Computed values

r²SCAN molecular dynamics gives the recoil ejection of O from the surface of fluorinated Y2O3(111) (bixbyite) with 3.1 μ-F per nm² (kick along the outward normal to the O atom, which has 3 O-Y bonds to the surface and lies 0.55 Å below the highest atom, 1.94 nm² cell at 0 K, one trajectory after a recoil of 10.79 eV) a rise of the O (at 48.38 fs) of 3.52 Å, a rise of the O (at 59.63 fs) of 4.04 Å and a rise of the O (at 71.72 fs) of 4.55 Å. r²SCAN molecular dynamics predicts that the recoil ejection of O from the surface of initially bare Al(110), then modified (added O: 2.2 per nm²) (kick along the outward normal to the O atom, which has 3 O-Al bonds to the surface and is outermost, 0.90 nm² cell at 0 K, one trajectory after a recoil of 9.691 eV) has a rise of the O (at 5.07 fs) of 0.54 Å, a rise of the O (at 10.69 fs) of 1.07 Å, a rise of the O (at 16.22 fs) of 1.51 Å, a rise of the O (at 24.2 fs) of 2.03 Å, a rise of the O (at 33.48 fs) of 2.54 Å and a rise of the O (at 44.23 fs) of 3.04 Å. r²SCAN molecular dynamics gives the recoil ejection of O from the surface of fluorinated anatase TiO2(001), with 4.7 terminal F per nm² (kick along the outward normal to the O atom, which has 3 O-Ti bonds to the surface and lies 1.90 Å below the highest atom, 1.28 nm² cell at 0 K, one trajectory after a recoil of 13.44 eV) a rise of the O (at 48.29 fs) of 3.53 Å and a rise of the O (at 65.35 fs) of 4.06 Å.